Computed values

H-passivated Si(001)-2×1, band of the scissor of SiH2 bonded to two Si (2 modes per cell) at the reacting site before the step H* + H* → H2(g) (with one atom from each of two neighbouring top atoms that aren't dimerised (SiH-H and SiH-H); each site atom also has an outer H), A_cell = 2.4 nm² by DFT-PBEsol (remark: not checked against measurements; rough, from few k-points) -> infrared intensity (per cell, summed over both in-plane directions) 21 km/mol
α-cristobalite SiO2(101) slab bearing 4.9 single silanols (≡Si-OH) per square nanometer of surface, band of the torsion of OH bonded to Si (one mode per cell) at the reacting site after the step O-HfCl3* + NH3 → O-HfCl2(NH2)* + HCl (earlier: HfCl4 binds at O-H and loses Cl as HCl), A_cell = 1.6 nm² by DFT-PBEsol (remark: not checked against measurements; the product may have lower forms) -> infrared intensity (per cell, field normal to the surface) 2.3 km/mol
β-phase Si3N4 (0001) surface with areal densities of 6.0 NH2/nm² and 6.0 NH/nm², band of the scissor of NH2 bonded to Si (mixed with the antisymmetric deformation of CH3 bonded to N; one mode per cell) at the reacting site after the step N-H* + SiMe2(NMe2)2 → N-SiMe2(NMe2)* + HNMe2, A_cell = 1.5 nm² by DFT-PBEsol (remark: not checked against measurements; the product may have lower forms; rough, from few k-points) -> infrared intensity (per cell, summed over both in-plane directions) 6.1 km/mol